Simulation summary

When Cd1 Cu2 O2 Se2 Sr2 [I4/mmm] is calculated with HSE06, the bulk elastic modulus is 71 GPa. We ran PET-OMAD-S (machine-learned potential) on Sr2AgCd [Amm2] and found that its bulk elastic modulus is 26 GPa. When AlVO4 [F-43m] is calculated with PBEsol, the bulk elastic modulus is 99 GPa. When TaCu [P-6m2] is calculated with HSE06, the bulk elastic modulus is 159 GPa. We ran LDA on HgSnCl6 [R-3] and found that its bulk elastic modulus is 37 GPa. We ran MACE-MPA-0 (machine-learned potential) on Ga1 Mo1 Ni1 [I4mm] and found that its bulk elastic modulus is 178 GPa. We ran HSE06 on Ag1 Ba1 Ga1 Zn2 [Imm2] and found that its bulk elastic modulus is 46 GPa. When Cs1 I6 In2 La1 [R3] is calculated with PBEsol, the bulk elastic modulus is 10 GPa. When SrAl2Po4 [I422] is calculated with PET-MAD-S 1.6 (machine-learned potential), the bulk elastic modulus is 24 GPa. We ran PBEsol on Li3 Se4 Ta1 [P4̄3m] and found that its bulk elastic modulus is 10 GPa. When Cu2 Ge1 Sc2 Sn1 [P3m1] is calculated with PBEsol, the bulk elastic modulus is 104 GPa. We ran rVV10 on At4 La1 Se3 Te1 Y3 [Cm] (remark: doubtful: it relaxed to a cell whose proportions differ from the given one's by over 8%) and found that its bulk elastic modulus is 25 GPa.